First-principles data

When SrAg3Zn (space group P63/mmc) is calculated with r2SCAN meta-GGA, the nearest neighbours (Ag–Zn) is 2.64 Å and the nearest neighbours (Sr–Ag) is 3.31 Å.
When Cs3Y3ZrS8 (space group R-3m) is calculated with r2SCAN+rVV10 shifted to the HSE06 gap, the calculated onset above band gap is 0.38 eV, the onset of direct absorption at 10 per μm is 3.52 eV, the direct absorption at 589 nm is 0.00 per μm and the efficiency of an ideal solar cell 0.5 μm thick by direct absorption is 3.5 %.
We ran r2SCAN meta-GGA on Rh3Zn2Si (space group Cmmm) and found that its resistivity times mean free path along worst axis is 18.5 ×10⁻¹⁶ Ω m².
When Mg3Rh4Cu (space group Pmmm) is calculated with r2SCAN meta-GGA, the net moment is 0.0 μB/atom.
When Ca6Si2ON (space group Fm-3m) is calculated with r2SCAN meta-GGA, the states at the Fermi level per eV per atom of its element (Ca 3d) is 0.28, the states at the Fermi level per eV per atom of its element (Si 3p) is 1.50, the states at the Fermi level per eV per atom of its element (O 2p) is 0.027 and the states at the Fermi level per eV per atom of its element (N 2p) is 0.077.
We ran r2SCAN meta-GGA on BaCaSi2 (space group Pmc21) and found that its resistivity times mean free path along worst axis is 81.1 ×10⁻¹⁶ Ω m².
We ran r2SCAN+rVV10 on C34H22N4O8 (space group P-1) and found that its mean Bader charge (C) is 0.32 e, its mean Bader charge (H) is 0.20 e, its mean Bader charge (O) is -1.25 e and its mean Bader charge (N) is -1.34 e.
When LiLa2HO3 (space group Immm) is calculated with r2SCAN meta-GGA, the elastic constant (C44) is 94.8 GPa, the elastic constant (C55) is 68.2 GPa and the elastic constant (C66) is 64.4 GPa.
When La3ScP5 (space group P6_3/mcm) is calculated with r2SCAN meta-GGA, the absorption of a small sphere in water (400 to 700 nm) is 12 μm²/μm³ and the absorption of a small sphere in water (700 to 1350 nm) is 8.0 μm²/μm³.
We ran r2SCAN meta-GGA on Pd12Au3Ge (space group P4/mmm) and found that its bulk modulus is 177 GPa.
We ran r2SCAN meta-GGA on BaScMg2 (space group P4/mmm) and found that its field gradient Vzz (Ba) is -14.7 ×10²¹ V/m², its field gradient's asymmetry (Ba) is 0.00, its quadrupole coupling size (Ba) is 83.9 MHz, its highest NQR line (Ba) is 42.0 MHz, its field gradient Vzz (Sc) is 2.63 ×10²¹ V/m² and its field gradient's asymmetry (Sc) is 0.00.
When K4Nb2O7 (space group C2/m) is calculated with r2SCAN meta-GGA, the nearest neighbours (Nb–O) is 1.82 Å and the nearest neighbours (K–O) is 2.58 Å.
When Y3In3UTe8 (space group R-3m) is calculated with r2SCAN+rVV10, the energy of formation is -1.1 eV/atom.
We ran r2SCAN+U on Cu2NiTaO6 (space group P1) and found that its sizes of spin moments (with spin-orbit coupling, Ni) is 1.65 μB and its net spin moment (with spin-orbit coupling) is 1.00 μB per formula unit.
When Rb2H2P2O6·2H2O (space group P2_1/c) is calculated with r2SCAN meta-GGA, the electron density of states mass is 0.91 m_e, the effective density of conduction states at 300 K is 2.2e+19 per cm³, the distance to the next conduction band is 0.19 eV, the hole mass is 12 m_e, the hole density of states mass is 8.6 m_e and the effective density of valence states at 300 K is 6.3e+20 per cm³.
We ran r2SCAN meta-GGA on Mg5CuIn4 (space group P4/mmm) and found that its width of hyperbolic range is 0.00 eV and its mean interband ε2 from 800 to 2500 nm is 40.
When C7H16N2O (space group P21212) is calculated with r2SCAN+rVV10, the electron mass (along c) is 0.94 m_e, the electron mass (along b) is 1.0 m_e and the electron mass (along a) is 3.3 m_e.
We ran r2SCAN+U on Ba4CaCu2Fe4F28 (space group C2) and found that its energy of formation is -3.0 eV/atom.
When Ag4ZnGa5 (space group C2/m) is calculated with r2SCAN meta-GGA, the field gradient Vzz (Zn) is -2.48 ×10²¹ V/m², the field gradient's asymmetry (Zn) is 0.12, the quadrupole coupling size (Zn) is 7.32 MHz and the highest NQR line (Zn) is 2.19 MHz.
We ran r2SCAN meta-GGA on SrGaO(BO3) (space group Pccn) and found that its quadrupole coupling size (Ga) is 9.94 MHz, its highest NQR line (Ga) is 5.59 MHz, its field gradient Vzz (B) is 2.55 ×10²¹ V/m², its field gradient's asymmetry (B) is 0.29, its quadrupole coupling size (B) is 2.50 MHz and its highest NQR line (B) is 1.27 MHz.
When terbium tetraboride (space group P4/mbm) is calculated with r2SCAN meta-GGA, the width of hyperbolic range is 0.00 eV and the mean interband ε2 from 800 to 2500 nm is 29.
When MoNiRu (space group P2_1/m) is calculated with r2SCAN meta-GGA, the permittivity at 633 nm (ε1) is 1.8 and the permittivity at 633 nm (ε2) is 42.
When Ag5Ga3 (space group Immm) is calculated with r2SCAN meta-GGA, the energy of formation is 0.0 eV/atom.
We ran r2SCAN meta-GGA on BaSbAsO6 (space group P312) and found that its hole mass (in the ab plane) is 5.2 m_e and its hole mass (along c) is 4.8 m_e.
We ran r2SCAN+rVV10 on hexagonal potassium antimonide and found that its mean Bader charge (K) is 0.70 e and its mean Bader charge (Sb) is -2.11 e.
When Tm5Pd2In4 (space group Pbam) is calculated with r2SCAN meta-GGA, the mean Bader charge (Tm) is 1.45 e, the mean Bader charge (Pd) is -1.60 e and the mean Bader charge (In) is -1.01 e.
When MgAlVO4 (space group Imma) is calculated with r2SCAN+U, the mean electron mass is 4.10 m_e.
We ran r2SCAN meta-GGA on SrTcF6 (space group R-3) and found that its other spins edge below the valence band top is 2.46 eV and its other spins edge above the conduction band bottom is 1.48 eV.
We ran r2SCAN+U on Sr3Mn2MoO9 (space group P-3m1) and found that its calculated whole band gap of the insulating spin is 2.13 eV.
When Fe5IrSi2 (space group P-4m2) is calculated with r2SCAN meta-GGA, the plasma frequency is 4.91 eV, the rms Fermi velocity is 4.13 ×10⁵ m/s, the resistivity times mean free path is 9.84 ×10⁻¹⁶ Ω m², the lowest plasma frequency is 4.70 eV, the highest plasma frequency is 5.01 eV and the resistivity times mean free path along best axis is 9.66 ×10⁻¹⁶ Ω m².
We ran HSE06 hybrid DFT on Ba8Bi4OF2 (space group I4/mmm) and found that its calculated least direct gap is 0.97 eV, its calculated band gap with spin-orbit coupling is 0.38 eV and its calculated least direct gap with spin-orbit coupling is 0.38 eV.
We ran r2SCAN+rVV10 shifted to the HSE06 gap on K4CeTb3S8 (space group R-3m) (remark: 4f levels left out) and found that its onset of direct absorption at 1 per μm is 3.15 eV, its calculated onset above band gap is 0.34 eV, its onset of direct absorption at 10 per μm is 5.46 eV, its direct absorption at 589 nm is 0.00 per μm and its efficiency of an ideal solar cell 0.5 μm thick by direct absorption is 2.9 %.